Calculated properties

| compound | case | functional | remark | Φ (with adsorbate) [eV] |
|---|---|---|---|---|
| Ru(0001)-(2×2) with 0.25 ML of O in hcp sites | intact adsorbed EtOH, θ = 0.99 nm⁻² | r²SCAN on r²SCAN+rVV10 geometries | - | 4.29 |
| Ir(111)-(2×2) with 0.25 ML of O in fcc sites | intact adsorbed H2O2, θ = 0.98 nm⁻² | r²SCAN on r²SCAN+rVV10 geometries | at best metastable, as a reacted form is lower | 5.65 |
| bare Mo(110) | reacted MeSH (split into CH3S (on Mo) and H (on Mo)), coverage 0.89 per nm² | r²SCAN on r²SCAN+rVV10 geometries | other products may be lower | 3.98 |
| bare RuAl(110) surface | reacted PH3 (split into HP (on Ru) and 2 × H (on Ru)), θ = 1.00 nm⁻² | r²SCAN on r²SCAN+rVV10 geometries | other products may be lower | 4.51 |